How well do first-principles methods describe cubic spinel Li2ZnTi3O8?

### Density
| source | value | notes |
|---|---|---|
| DFT (PBEsol) | 3.98 g/cm³ | calculated |
| lab | 3.97 g/cm³ | ordered spinel, X-ray density |